At the DFT (PBEsol) level, ordered ZrSi0.5Ge0.5O4 [I-4m2, #119] (+1% biaxial strain in the (110) plane) shows a computed band gap of 4.58 eV.

According to vdW-DF-cx, ordered Sr0.25Ca0.75Te0.5S0.5 [Cmmm, #65] has a computed band gap of 1.76 eV.